First-principles data

clean m-HfO₂(-111), C atom (in C4F5; bonded to 2 C and F) of reacted hexafluorobutadiene (split into C4F5 (on Hf and O) and F (on Hf)), at a coverage of 0.76/nm² | PBEsol ΔSCF on r²SCAN+rVV10 geometries (remark: not checked against measurements; other products may be lower; less sure, as electrons probably drifted into a level that the hole pulls down) | core-level C 1s binding-energy shift (relative to C bonded to 2 C and F in gaseous C4F6) -0.87 eV
(101)-oriented α-cristobalite SiO₂ with a single-silanol surface concentration of 4.9 × 10¹⁴ cm⁻², C atom (bonded to H, O and 2 C) of intact adsorbed AlMe2(OiPr), at a coverage of 0.61/nm² | r²SCAN ΔSCF on r²SCAN+rVV10 geometries (remark: not checked against measurements) | C 1s binding energy shift relative to C bonded to H, O and 2 C in gas-phase AlMe2(OiPr) -0.11 eV | initial-state part of the C 1s shift (relative to C bonded to H, O and 2 C in gaseous AlMe2(OiPr)) 0.51 eV | final-state (screening) part of the C 1s shift (relative to C bonded to H, O and 2 C in gaseous AlMe2(OiPr)) -0.62 eV
TiN(100) (clean surface), C atom (bonded to H and 2 C; one of 5 alike) of intact adsorbed PhSH, at a coverage of 0.86/nm² | r²SCAN ΔSCF on r²SCAN+rVV10 geometries (remark: not checked against measurements) | core-level C 1s binding-energy shift (relative to C bonded to H and 2 C in gaseous PhSH, 1.39 and 1.39 Å from its heavy neighbours, after adding the adsorbate-free surface's work function) -2.62 eV | initial-state part of the C 1s shift (relative to C bonded to H and 2 C in gaseous PhSH, 1.39 and 1.39 Å from its heavy neighbours, after adding the adsorbate-free surface's work function) 0.50 eV | final-state (screening) part of the C 1s shift (relative to C bonded to H and 2 C in gaseous PhSH, 1.39 and 1.39 Å from its heavy neighbours, after adding the adsorbate-free surface's work function) -3.12 eV
Ru(0001) (clean surface), C atom (in CH3; bonded to 3 H, and to 3 Ru of the surface) of the adsorbed product of the step InMe3 → InMe2* + Me*, at a coverage of 0.99/nm² | r²SCAN ΔSCF on r²SCAN+rVV10 geometries (remark: not checked against measurements; the product may have lower forms) | E_B(C 1s) + Φ(adsorbate-free surface) − E_B(C 1s, C bonded to 3 H and In in gas-phase InMe3) -0.20 eV | initial-state part of the C 1s shift (relative to C bonded to 3 H and In in gaseous InMe3, after adding the adsorbate-free surface's work function) 2.62 eV | final-state (screening) part of the C 1s shift (relative to C bonded to 3 H and In in gaseous InMe3, after adding the adsorbate-free surface's work function) -2.82 eV
Rh(111) (clean surface), C atom (in CH3; bonded to 3 H, and to 3 Rh of the surface) of reacted AlMe2(OiPr) (split into C4H10AlO (on Rh) and CH3 (on Rh)), at a coverage of 1.01/nm² | RPBE ΔSCF on r²SCAN+rVV10 geometries (remark: not checked against measurements; other products may be lower) | C 1s binding energy shift relative to C bonded to 3 H and Al in gas-phase dimethylaluminum isopropoxide, after adding the work function of the adsorbate-free surface -0.48 eV
silicon (100) surface (2×1) whose dimers each carry one hydrogen atom and one NH₂ group, with all the groups on the same side of the row, C atom (in C9H24HfN3; bonded to 3 H and C; one of 3 alike) of the adsorbed product of the step N-H* + Hf(NEtMe)4 → N-Hf(NEtMe)3* + HNEtMe, at a coverage of 0.85/nm² | r²SCAN ΔSCF on r²SCAN+rVV10 geometries (remark: not checked against measurements; the product may have lower forms) | C 1s photoelectron peak shift on the binding-energy scale, taking C bonded to 3 H and one C in vapor-phase TEMAH as zero -1.00 eV | initial-state part of the C 1s shift (relative to C bonded to 3 H and C in gaseous Hf(NEtMe)4) 0.07 eV | final-state (screening) part of the C 1s shift (relative to C bonded to 3 H and C in gaseous Hf(NEtMe)4) -1.07 eV
clean C54 TiSi₂(001) surface, C atom (bonded to O and 2 C) of intact adsorbed hexafluoroacetylacetone (enol), at a coverage of 0.64/nm² | RPBE ΔSCF on r²SCAN+rVV10 geometries (remark: not checked against measurements; the thin slab distorts; the surface is metastable, as it has a lower form) | core-level C 1s binding-energy shift (relative to C bonded to O and 2 C in gaseous Hhfac, 1.23, 1.43 and 1.54 Å from its heavy neighbours, after adding the adsorbate-free surface's work function) -4.22 eV
Mo(110)-(2×1) with 0.5 ML of O in threefold hollow sites, C atom (bonded to H, C and N; one of 2 alike) of intact adsorbed 1,3-dimethylimidazol-2-ylidene, at a coverage of 0.89/nm² | RPBE ΔSCF on r²SCAN+rVV10 geometries (remark: not checked against measurements) | core-level C 1s binding-energy shift (relative to C bonded to H, C and N in gaseous IMe, after adding the adsorbate-free surface's work function) -0.13 eV
Cu(111) (clean surface), C atom (bonded to 2 H, C and I) of intact adsorbed EtI, at a coverage of 1.14/nm² | r²SCAN ΔSCF on r²SCAN+rVV10 geometries (remark: not checked against measurements) | core-level C 1s binding-energy shift (relative to C bonded to 2 H, C and I in gaseous EtI, after adding the adsorbate-free surface's work function) -2.45 eV | initial-state part of the C 1s shift (relative to C bonded to 2 H, C and I in gaseous EtI, after adding the adsorbate-free surface's work function) 1.11 eV | final-state (screening) part of the C 1s shift (relative to C bonded to 2 H, C and I in gaseous EtI, after adding the adsorbate-free surface's work function) -3.56 eV
AlN(10-10) (clean surface), C atom (bonded to H and 2 C; one of 5 alike) of intact adsorbed aniline, at a coverage of 1.08/nm² | PBEsol ΔSCF on r²SCAN+rVV10 geometries (remark: not checked against measurements) | core-level C 1s binding-energy shift (relative to C bonded to H and 2 C in gaseous aniline, 1.39 and 1.40 Å from its heavy neighbours) 0.37 eV
amorphous InGaZnO4 with 6.9 OH per nm², C atom (bonded to 3 H and Ga; one of 3 alike) of intact adsorbed GaMe3, coverage 0.86 per nm² | r²SCAN ΔSCF on r²SCAN+rVV10 geometries (remark: not checked against measurements; one small patch, and a learned potential made the glass; the surface is metastable, as it has a lower form; at best metastable, as a reacted form is lower) | C 1s binding energy shift with respect to C bound to 3 H and one Ga in gaseous trimethylgallium -1.36 eV | initial-state part of the C 1s shift (relative to C bonded to 3 H and Ga in gaseous GaMe3) -0.33 eV | final-state (screening) part of the C 1s shift (relative to C bonded to 3 H and Ga in gaseous GaMe3) -1.03 eV
pristine α-Al₂O₃(0001), C atom (in C2H5; bonded to 2 H and C, and to Al of the surface; one of 2 alike) of reacted AlEt3 (split into C2H5Al (on O) and 2 × C2H5 (on Al)), at a coverage of 0.73/nm² | HSE06 ΔSCF on r²SCAN+rVV10 geometries (remark: not checked against measurements; other products may be lower) | C 1s BE shift from C bound to 2 H, C and Al in gas-phase TEAl -1.81 eV